Simulation summary

CH3O adsorbed on Mo(110) precovered with 4.5 N(CH3)2 per nm², 1.12 nm² cell by optB88-vdW//rev-vdW-DF2 (remark: the same calculation in rev-vdW-DF2 missed its lab check on clean surfaces; the layer rearranges into a higher form than its reference, and a lower one may exist) => formation energy (against CH4(g), H2O(g) and H2(g)) -0.25 eV, change in adsorption energy from the clean surface (positive if weaker) 0.38 eV
single Na atom adsorbed on clean TiN(100) by r²SCAN+rVV10 (remark: the program warned about an electronic state) => distance to the nearest N atom (at the easiest hop's saddle) 2.98 Å, height above the clean surface's outermost atom (at the easiest hop's saddle) 2.61 Å, Bader charge (at the easiest hop's saddle) 0.46 e, magnitude of its Hirshfeld spin moment (at the easiest hop's saddle) 0.34 μB
polar Pca2₁ orthorhombic ZrO₂, epitaxially strained to the (011) plane of the polar phase at +1% biaxial strain, in its own lowest-energy orientation by r2SCAN meta-GGA (remark: not checked against measurements) => energy relative to the polar Pca21 film 0.0 meV per formula unit
the aqueous cleavage of the Sn-O bond of SnF3-OSn(OH)3 (a cluster model of SnO2) by H2O2 (keeping its O-O bond), 3 further explicit waters, etchant at 1 mol/L, a path on which the metal first binds the new group by LC-ωPBE-D3(BJ)/SMD//B3LYP-D4 (remark: this method missed its lab check; the metal has fewer neighbors than in many solids, so may react far more easily than its film; the metal may hold too few waters; ωB97M-V's barriers on metals are below measured ones; forms with a further bridge, which can be much lower, were left out) => Gibbs energy barrier at 25 °C (largest rise from the reactants or any minimum reached first, even off the path) 61.9 kJ/mol, log10 of the Eyring rate per bond in s⁻¹ (25 °C, 1 mol/L of etchant) 1.9